First-principles data

a bilayer of GaSe-type Ga2SeTe (Se-Ga-Ga-Te from the bottom) midway between AbbA BccB and AbbA CaaC stacking (sites lettered from the bottom, anions in capitals) was studied in rev-vdW-DF2 (remark: not checked against measurements; sensitive to the choice of valence shells), where its stacking energy relative to AbbA BccB equals 20.59 meV per unit cell and its vertical separation between the closest atomic planes of neighboring layers equals 3.439 Å. Within optB86b-vdW, a bilayer of GaSe-type In2SeTe (Se-In-In-Te from the bottom) midway between AbbA BccB and AbbA CaaC stacking (sites lettered from the bottom, anions in capitals) (remark: not checked against measurements; sensitive to the choice of valence shells) is found to have a stacking energy relative to AbbA BccB of 25.74 meV per unit cell and a vertical separation between the closest atomic planes of neighboring layers of 3.263 Å. Within r2SCAN+rVV10, a bilayer of GaSe-type GaInS2 (S-Ga-In-S from the bottom) in AbbA AbbA stacking (sites lettered from the bottom, anions in capitals) (remark: not checked against measurements) is found to have a stacking energy relative to AbbA BccB of 73.25 meV per unit cell, a vertical separation between the closest atomic planes of neighboring layers of 3.777 Å and a Δφ (electrostatic potential in vacuum, above minus below) of -765.7 mV.